DFT results

| compound | symmetry | theory | density of electronic states g(E) within roughly 0.4 eV on either side of the Fermi level [states/eV per atom] |
|---|---|---|---|
| WNb2Si2 | P4/mbm | rev-vdW-DF2 | 0.581 |